Crystal; System; Functional; Remark; Result
O-deficient site (V_O) with added H close to the a-ZrO2/a-Al2O3 interface; 1.9 Å from interface 1 on the amorphous Al2O3 side; HSE06 hybrid DFT; "one site in one model; includes a wider rearrangement of the stack; not checked against measurements"; "binding energy with respect to atomic H (positive = exothermic binding), q = +1 → +1 4.11 eV; energy released on binding a free H atom, with the Fermi level at the conduction-band minimum of amorphous ZrO2 2.02 eV"
Si vacancy with added H near the interface of SiO2 on 4H-SiC(11-20); distance 2.3 Å from interface 1 into 4H-SiC; HISS; "one site in one model; the defect moves or rebonds away from this site; a broken-symmetry spin state; the passivant doesn't stay bonded at the defect; its rebonding leaves an atom further out short of a bond; its depth differs with its charge; not checked against measurements"; binding energy with respect to atomic H (positive = exothermic binding), q = 0 → 0 3.81 eV
near-interfacial V_O (H added) in Si4O5N2/Si(001); 4.7 Å from interface 1 on the amorphous Si4O5N2 side; HSE06 hybrid DFT; "one site in one model; not checked against measurements"; "binding energy with respect to atomic H (positive = exothermic binding), q = 0 → 0 3.06 eV; Eb vs. free H atom (EF at Si midgap, positive if bound) 3.06 eV; binding energy relative to an isolated H atom with the Fermi level at the Si conduction band minimum (positive = bound) 3.06 eV"
O-deficient site (V_O) with added H close to the a-ZrO2/a-SiO2 interface; 0.3 Å from interface 1 on the amorphous ZrO2 side; HSE06 hybrid DFT; "one site in one model; a lower structure may be missing; the passivant doesn't stay bonded at the defect; includes a wider rearrangement of the stack; not checked against measurements"; "binding energy with respect to atomic H (positive = exothermic binding), q = +2 → +2 0.77 eV; binding energy of H relative to a free H atom (positive if bound), Fermi level at the VBM of amorphous ZrO2 5.34 eV; Eb(H) at EF = midgap of a-ZrO2 (vs. free H atom, Eb > 0 means bound) 2.81 eV"
N on Si's site with added H near the interface of nitrided SiO2 on Si(001); in the silicon, 4.2 Å away from interface 1; HSE06 hybrid DFT; "one site in one model; not checked against measurements"; "binding energy with respect to atomic H (positive = exothermic binding), q = 0 → 0 3.19 eV; hydrogen binding energy referenced to the free atom for a Fermi level at the silicon valence band edge (positive when bound) 3.13 eV; Eb vs. free H atom (EF at Si midgap, positive if bound) 3.19 eV; binding energy relative to an isolated H atom with the Fermi level at the Si conduction band minimum (positive = bound) 2.99 eV"
O-deficient site (V_O) with added H close to the a-HfO2/a-SiO2 interface; 5.5 Å from interface 1 on the amorphous HfO2 side; HSE06 hybrid DFT; "one site in one model; a lower structure may be missing; the passivant doesn't stay bonded at the defect; not checked against measurements"; "binding energy with respect to atomic H (positive = exothermic binding), q = +2 → +2 1.84 eV; binding energy of H relative to a free H atom (positive if bound), Fermi level at the VBM of amorphous HfO2 5.84 eV; Eb(H) at EF = midgap of a-HfO2 (vs. free H atom, Eb > 0 means bound) 3.06 eV"